DFT results

Task: estimate the DFT (PBEsol) result for CeNiHg (P-62m).
Answer: volume 19.7 Å³ per atom

Q: What does MACE-MPA-0+D3(BJ) (machine-learned potential) give for C3H5AuClN (P21/m) (remark: without LO-TO splitting)?
A: The highest zone-center phonon frequency is 3083 cm⁻¹.